Q: What does PET-OMat-S (machine-learned potential) give for Sc$_{3}$Zr in P4/mmm?
A: The E$_{f}$ is 0.0 eV/atom.

Q: What does hybrid DFT (HSE06) give for Rb$_{2}$GaF$_{5}$ in P4/mmm?
A: The E$_{f}$ is -2.9 eV/atom.

Task: estimate the DFT (PBEsol) result for Ba$_{3}$PCl$_{3}$ in Pm$\bar{3}$m.
Answer: E$_{f}$ -2.1 eV/atom

Q: What does mBEEF give for aluminium monoxycarbide (Al$_{2}$CO) in P$\bar{4}$m2?
A: The E$_{f}$ is -1.5 eV/atom.

Q: What does hybrid DFT (HSE06) give for Ti4ZnInN2 in P-6m2?
A: The E$_{f}$ is -1.1 eV/atom.

Q: What does DFT (LDA) give for Sc$_{8}$In in I4/mmm (remark: doubtful: it includes the strain energy of another functional's geometry)?
A: The E$_{f}$ is -0.1 eV/atom.

Q: What does optB88-vdW give for In$_{3}$P$_{2}$Sb in Imm2?
A: The E$_{f}$ is -0.2 eV/atom.

Task: estimate the DFT (LDA) result for K$_{2}$SeI$_{4}$ in I4/mmm.
Answer: E$_{f}$ -1.1 eV/atom

Q: What does DFT (r2SCAN) give for Sr2Ir2GaSn in P4mm?
A: The E$_{f}$ is -0.6 eV/atom.

Task: estimate the SevenNet-l3i5 (machine-learned potential) result for MgMn2Au3 in P4/mmm (remark: not the ground state; doubtful: it relaxed to a cell whose proportions differ from the given one's by over 8%).
Answer: E$_{f}$ -0.2 eV/atom

Task: estimate the PET-OMat-S (machine-learned potential) result for Cd$_{2}$SnS$_{4}$ in I$\bar{4}$2m.
Answer: E$_{f}$ -0.5 eV/atom

Q: What does DFT (PBEsol) give for YScPdZn in Amm2?
A: The E$_{f}$ is -0.6 eV/atom.

Q: What does DFT (LDA) give for TaS$_{2}$IBr in P$\bar{1}$ (remark: doubtful: it includes the strain energy of another functional's geometry)?
A: The E$_{f}$ is -1.0 eV/atom.

Task: estimate the DFT (r2SCAN) result for Ag2Cu in P4/nmm.
Answer: E$_{f}$ 0.1 eV/atom

Task: estimate the MS-PBEl result for La$_{2}$PdCuGe$_{2}$ in P$\bar{6}$m2 (remark: doubtful: it includes the strain energy of another functional's geometry).
Answer: E$_{f}$ -0.8 eV/atom

Q: What does DFT (r2SCAN) give for LuAs₂O₄Cl in #123?
A: The E$_{f}$ is -1.9 eV/atom.